DFT results

Crystal  Space group  Case  Theory  Remark  Result
Cs₂Li₃GaO₄  Ibam  element: Li, temperature: 600, vacancies: 2  PET-MAD corrected by r2SCAN, by classical dynamics  -  log10 of Li's tracer diffusion coefficient (or its upper limit) at 600 K with 2% of its sites empty, in dynamics under a potential corrected by DFT -6.73 cm²/s; log ionic conductivity of Li (or its upper limit) at 600 K with 2% of its sites empty -1.57 log₁₀ of S/cm; activation energy of Li's diffusion with 2% of its sites empty, in dynamics under a potential corrected by DFT 0.13 eV
hexagonal KLiSO₄  -  -  PET-MAD corrected by r2SCAN, by classical dynamics  an upper limit  log10 of Li's tracer diffusion coefficient (or its upper limit) at 600 K with 2% of its sites empty, in dynamics under a potential corrected by DFT -7.62 cm²/s; log ionic conductivity of Li (or its upper limit) at 600 K with 2% of its sites empty -3.15 log₁₀ of S/cm
CsLi₂(OH)₃  P2₁/m  -  PET-MAD corrected by r2SCAN, by classical dynamics  an upper limit  log10 of Li's tracer diffusion coefficient (or its upper limit) at 600 K with 2% of its sites empty, in dynamics under a potential corrected by DFT -6.96 cm²/s; log ionic conductivity of Li (or its upper limit) at 600 K with 2% of its sites empty -2.24 log₁₀ of S/cm